HfSnSe$_{3}$ in P2$_{1}$/m by r2SCAN+rVV10 shifted to the HSE06 gap -> long-wavelength refractive index 3.46, clamped-ion dielectric permittivity ε(∞) 12.0, refractive index at 589 nm 4.22, Δn(λ → ∞) 0.854, Δn at 589 nm 1.930, energy at which direct absorption first reaches 1 per micrometre 0.56 eV